HSE06 run on Ti6HfNb2In3 (Cmmm), +2.4% biaxial strain in the (001) plane finished: density of electronic states g(E) within roughly 0.4 eV on either side of the Fermi level = 0.770 states/eV per atom, energy relative to the unstrained structure = 10.99 meV atom⁻¹, mean in-plane stress (negative in compression) = 3.532 GPa
HSE06 run on ordered InP0.25As0.75 (C2/m) finished: density of electronic states g(E) within roughly 0.4 eV on either side of the Fermi level = 0.409 states/eV per atom, VRH shear modulus G = 32.15 GPa, E_VRH = 84.38 GPa, VRH Poisson's ratio = 0.312, aggregate compressional wave velocity V_P = 4.205 km s⁻¹, shear sound speed (polycrystalline) = 2.197 km s⁻¹
r2SCAN run on Ti6TaSiC4 (P-6m2) finished: density of electronic states g(E) within roughly 0.4 eV on either side of the Fermi level = 0.442 states/eV per atom
HSE06 run on intermetallic Ti4CoCuAl4 (Amm2) finished: density of electronic states g(E) within roughly 0.4 eV on either side of the Fermi level = 0.479 states/eV per atom, VRH shear modulus G = 80.53 GPa, E_VRH = 200.1 GPa, highest Γ-point phonon frequency of the simulation cell = 348.8 cm-1, VRH Poisson's ratio = 0.243, aggregate compressional wave velocity V_P = 7.051 km s⁻¹
HSE06 run on Sn3C3Pb2 (R3m) finished: density of electronic states g(E) within roughly 0.4 eV on either side of the Fermi level = 0.250 states/eV per atom
HSE06 run on aluminum diboride (P6/mmm) finished: density of electronic states g(E) within roughly 0.4 eV on either side of the Fermi level = 0.109 states/eV per atom
GAM run on IrGe2 (iridium germanide) (Pnnm) finished: density of electronic states g(E) within roughly 0.4 eV on either side of the Fermi level = 0.412 states/eV per atom
PBEsol run on NbV3Pd8 (C2/m) finished: density of electronic states g(E) within roughly 0.4 eV on either side of the Fermi level = 0.789 states/eV per atom
PBEsol run on intermetallic CrIr3 (Pm-3m) finished: density of electronic states g(E) within roughly 0.4 eV on either side of the Fermi level = 0.751 states/eV per atom, spin polarization near E_F = 36.26 %, largest local magnetic moment (spin contribution) = 1.575 μ_B
HSE06 run on LuSbO2 (C2/m) finished: density of electronic states g(E) within roughly 0.4 eV on either side of the Fermi level = 0.168 states/eV per atom
HISS run on Ba2Cd2Au4ZnAg (C222) finished: density of electronic states g(E) within roughly 0.4 eV on either side of the Fermi level = 0.352 states/eV per atom
HSE06 run on intermetallic BaCa3ZnAg (Imm2) finished: density of electronic states g(E) within roughly 0.4 eV on either side of the Fermi level = 0.753 states/eV per atom, mixing enthalpy with respect to P4mm BaCa3Zn2 and P4mm BaCa3Ag2 = 6.550 meV atom⁻¹
PBEsol run on intermetallic CaSc2In3 (P2/m) finished: density of electronic states g(E) within roughly 0.4 eV on either side of the Fermi level = 0.803 states/eV per atom, highest Γ-point phonon frequency of the simulation cell = 227.1 cm-1
HSE06 run on MgLaScPt2 (F222) finished: density of electronic states g(E) within roughly 0.4 eV on either side of the Fermi level = 0.558 states/eV per atom
PBEsol run on intermetallic Ti2MoNi (Cmmm) finished: density of electronic states g(E) within roughly 0.4 eV on either side of the Fermi level = 0.921 states/eV per atom
r2SCAN run on intermetallic ScZrNiZn (P4mm) finished: density of electronic states g(E) within roughly 0.4 eV on either side of the Fermi level = 0.789 states/eV per atom, highest Γ-point phonon frequency of the simulation cell = 254.3 cm-1
PBEsol run on ZnPbGeO4 (Pmc2_1) finished: density of electronic states g(E) within roughly 0.4 eV on either side of the Fermi level = 0.204 states/eV per atom, VRH shear modulus G = 33.89 GPa, E_VRH = 87.15 GPa, VRH Poisson's ratio = 0.286, aggregate compressional wave velocity V_P = 3.919 km s⁻¹, shear sound speed (polycrystalline) = 2.146 km s⁻¹
HSE06 run on intermetallic PdSn (Pnma) finished: density of electronic states g(E) within roughly 0.4 eV on either side of the Fermi level = 0.229 states/eV per atom
r2SCAN+rVV10 run on CsRbPdCuCl6 (I-4m2) finished: density of electronic states g(E) within roughly 0.4 eV on either side of the Fermi level = 0.227 states/eV per atom
r2SCAN run on intermetallic NbFeNiIn (Imm2) finished: density of electronic states g(E) within roughly 0.4 eV on either side of the Fermi level = 0.576 states/eV per atom, spin polarization near E_F = -19.61 %, highest Γ-point phonon frequency of the simulation cell = 232.4 cm-1, largest local magnetic moment (spin contribution) = 2.030 μ_B
optB88-vdW run on intermetallic Ti3WZn2 (P4/mmm) finished: density of electronic states g(E) within roughly 0.4 eV on either side of the Fermi level = 0.900 states/eV per atom
GFN1-xTB (tight binding) run on PtTiNb2S8 (platinum titanium niobium sulfide) (P3m1) (remark: doubtful: it relaxed to a cell whose proportions differ from the given one's by over 8%) finished: density of electronic states g(E) within roughly 0.4 eV on either side of the Fermi level = 1.015 states/eV per atom
HSE06 run on Ir3Te8 (iridium telluride) (R-3) finished: density of electronic states g(E) within roughly 0.4 eV on either side of the Fermi level = 0.284 states/eV per atom
optB88-vdW run on intermetallic LaTa2Ir2 (Fmmm) finished: density of electronic states g(E) within roughly 0.4 eV on either side of the Fermi level = 0.625 states/eV per atom
SOGGA run on intermetallic Ag2Pd2Ni (P2/m) finished: density of electronic states g(E) within roughly 0.4 eV on either side of the Fermi level = 0.939 states/eV per atom, spin polarization near E_F = -37.06 %, largest local magnetic moment (spin contribution) = 0.629 μ_B, mixing enthalpy with respect to R-3m Pd4Ni and R-3m Ag4Ni = -8.302 meV atom⁻¹
r2SCAN run on HfZr5C3N3 (P3m1) finished: density of electronic states g(E) within roughly 0.4 eV on either side of the Fermi level = 0.237 states/eV per atom
PBEsol run on MnPtO4 (manganese platinum oxide) (I4_1md) finished: density of electronic states g(E) within roughly 0.4 eV on either side of the Fermi level = 0.361 states/eV per atom, largest local magnetic moment (spin contribution) = 2.248 μ_B
HSE06 run on intermetallic RhPdZnIn (Cmm2) finished: density of electronic states g(E) within roughly 0.4 eV on either side of the Fermi level = 0.250 states/eV per atom
PBEsol run on La4Ga2Sn3Ge3 (C2) finished: density of electronic states g(E) within roughly 0.4 eV on either side of the Fermi level = 0.474 states/eV per atom
optPBE-vdW run on BaHfP2 (barium hafnium phosphide) (C2/m) finished: density of electronic states g(E) within roughly 0.4 eV on either side of the Fermi level = 0.191 states/eV per atom
r2SCAN+D3(BJ) run on intermetallic BaAg3Ga (I4mm) finished: density of electronic states g(E) within roughly 0.4 eV on either side of the Fermi level = 0.447 states/eV per atom
r2SCAN run on Sc2GeSe (C2/m) finished: density of electronic states g(E) within roughly 0.4 eV on either side of the Fermi level = 0.204 states/eV per atom